PW6B95-D3(BJ)//ωB97X-D3(BJ) run on reaction intermediate (NiCl2 + SiF2 → Ni(SiClF2)Cl, insertion, gas phase), 2S + 1 = 3, old and new bonds coexisting (remark: not checked against measurements) finished: enthalpy relative to the separated reactants at 298 K = -103.0 kJ mol⁻¹
DFT-r2SCAN run on Sn-decorated Σ9 (114)[1-10] symmetric tilt grain boundary in fcc Ir, substitutional solute on the Ir site, 0.8 atoms nm⁻² (remark: a lower structure may exist) finished: closest Sn-Ir approach = 2.75 Å, QTAIM (Bader) atomic charge of the Sn solute = 1.09 e, GB expansion along the plane normal, referenced to the clean GB = 0.03 Å
r2SCAN+rVV10 run on a 5-atom Mg cluster on α-cristobalite SiO2(101) with 4.9 F per nm², lowest form found, unreacted with the surface (remark: this method missed its lab check) finished: E_b/n relative to isolated adatoms (positive = attractive) = 0.39 eV, detachment energy of one atom to an isolated adatom = 0.43 eV, excess energy per atom relative to the bulk metal = 1.30 eV, E_bind per atom, free-atom reference (positive = stable) = 0.52 eV, fragmentation energy into adsorbed clusters of 3 and 2 atoms = 1.30 eV
RPBE//rev-vdW-DF2 run on the reaction SiCH3* → CH3* + Si* on Ni-terminated δ-Ni2Si(100) (axes b < a < c) precovered with 13.4 Si per nm², 1.05 nm² cell (remark: not checked against measurements; the surface itself rearranges) finished: Δ_rE for separately adsorbed species = -0.49 eV
LDA on r2SCAN+rVV10 geometries run on a free-standing (101) film of 8 cation layers cut from polar orthorhombic (Pca21) ZrO2, polar axis c, 1×2 cell, with 1 × (O²⁻ added on the positive face and O²⁻ taken off on the negative face) per 74 Å² cell (remark: not checked against measurements; the bare film is only metastable) finished: ΔE per added surface charge pair vs. the bare slab (ΔE < 0 is favorable) = -1.473 eV
optB88-vdW//rev-vdW-DF2 run on surface reaction SiCl4(ads) → SiCl3(ads) + Cl(ads) on Co/Si-terminated CoSi(100) initially covered with PF3 at 3.4 per nm², 1.17 nm² surface supercell (remark: the same calculation in rev-vdW-DF2 missed its lab check on clean surfaces' barriers; DFT didn't follow the whole path) finished: intrinsic activation energy of the surface step, from the adsorbed reactant = 0.51 eV, transition-state energy relative to that on the clean surface, both referenced to the gas phase = -0.20 eV
PBEsol ΔSCF on r2SCAN geometries run on wurtzite GaN (P63mc), Sc on Ga's site next to interstitial H, charge -1, atom: N with 3 Ga at 1.90 to 1.95 Å and 1 Sc at 2.08 Å, 2.1 Å from the defect (remark: such values missed their lab check) finished: N 1s BE shift vs. pristine crystal = -1.06 eV
G0W0@ωB97X-D3(BJ)//ωB97X-D3(BJ) run on gaseous Ga(NCO), name: (isocyanato)gallium (remark: not checked against measurements) finished: BE of occupied level 2 (levels counted from the highest, degeneracies grouped) = 10.8 eV, BE of occupied level 3 (levels counted from the highest, degeneracies grouped) = 15.3 eV, BE of occupied level 4 (levels counted from the highest, degeneracies grouped) = 16.6 eV, BE of occupied level 5 (levels counted from the highest, degeneracies grouped) = 17.7 eV, BE of occupied level 6 (levels counted from the highest, degeneracies grouped) = 26.9 eV, BE of occupied level 7 (levels counted from the highest, degeneracies grouped) = 28.2 eV
DFT-PBEsol run on β-Si3N4(0001) with 6.0 OH and 6.0 NH per nm², band of the Si-O stretch of O bonded to Hf and Si (one mode per cell) at the reacting site after the step O-H* + Hf(NMe2)4 → O-Hf(NMe2)3* + HNMe2, 1.5 nm² cell (remark: not checked against measurements; the product may have lower forms) finished: I_IR per cell (E ⊥ surface) = 53 km/mol
DFT-PBEsol run on a single Ir adatom on diamond(111), with one H on each top C atom (remark: the same calculation in r2SCAN+rVV10 missed its lab check on metal adatoms; it has partly or wholly broken a bond of the surface) finished: adsorption energy relative to the free atom (negative = bound) = -2.828 eV
RPBE run on diffusion of the Ti vacancy along the coherent interface of C54 TiSi2(001) with O-terminated α-quartz SiO2(0001), SiO2 strained -2.9% and -3.4% to fit a 1:1 ratio of surface cells at 0.1° rotation, in the setting with a shortest and c longest (remark: the same calculation in r2SCAN missed its lab check; an idealized interface) finished: segregation energy relative to the same defect in bulk TiSi2 (negative = favourable) = -2.10 eV
DFT-r2SCAN run on amorphous In-Ga-Zn-O (In:Ga:Zn = 2:3:1), O atom (bonded to 1 In and 2 Ga; 3.99 Å from the defect) at interstitial H (charge -1; as a hydroxyl; nearest metals Ga at 2.1 Å, Ga at 2.3 Å, In at 2.4 Å, Zn at 2.7 Å and Zn at 3.2 Å) (remark: such values missed their lab check; a learned potential made the glass; the structure isn't a minimum in HSE06; metals trap two of the electrons, and in HSE06 such forms are almost never as stable as charge +1) finished: ¹⁷O C_Q = 4.06 MHz, electric-field-gradient (EFG) asymmetry η = 0.75
DFT-HSE06 run on wurtzite AlN (No. 186), Si–Sc defect pair (Si(Al)–Sc(Al)), lowest-energy configuration for each charge state (remark: not checked against measurements) finished: Fermi level above E_V at which the stable charge state changes between +1 and 0, for a hydrostatic volume change of -1.5% = 5.154 eV, Fermi level above E_V at which the stable charge state changes between +1 and 0, for a hydrostatic volume change of +1.5% = 5.067 eV, (+1/0) charge transition level above the VBM at -2% biaxial strain in the (001) plane = 5.299 eV, (+1/0) charge transition level above the VBM at +2% biaxial strain in the (001) plane = 4.872 eV, Fermi level above E_V at which the stable charge state changes between +1 and 0, for the lowest-energy defect orientation at -1% strain under uniaxial stress along [100] = 5.147 eV, Fermi level above E_V at which the stable charge state changes between +1 and 0, for the lowest-energy defect orientation at +1% strain under uniaxial stress along [100] = 5.080 eV
rev-vdW-DF2 run on single Si adatom on uncoated RuAl(110) finished: nearest-neighbor Ru distance at the lowest-energy site = 2.28 Å, height above the topmost atom of the clean surface at the most stable adsorption site = 1.71 Å, Bader charge q in the most favorable site = 0.38 e, absolute Hirshfeld spin moment of the adatom at its most stable site = 0.00 Bohr magnetons
HSE06 ΔSCF run on atomistic model 3 of SiO2 on the (001) surface of silicon, O atom (bonded to 2 Si at 1.61 to 1.62 Å with an angle of 155°; 4.1 Å from the defect's centre; 0.3 Å into the amorphous SiO2 from the interface) at a Si vacancy with added 3 H (charge 0; spin moment 1 μB; 3.3 Å into the Si from the interface) in a stack (remark: atoms' shifts narrowly missed their lab check; one small model of the interface; the mean of any spin-split line) finished: O 1s core-level shift relative to the same atom in the defect-free structure = 0.03 eV
DFT-r2SCAN run on Pt2Si (I4/mmm), free-standing 0.45 nm diameter [100] nanowire, 4 atoms per repeat, as Pt2Si2 (remark: not checked against measurements) finished: per-atom excess energy E_exc vs. bulk (0 K, extra atoms vs. diamond Si) = 1.273 eV atom⁻¹, nominal-area surface energy γ (0 K, excess atoms at the chemical potential of bulk Si in the diamond structure) = 1.47 J m⁻²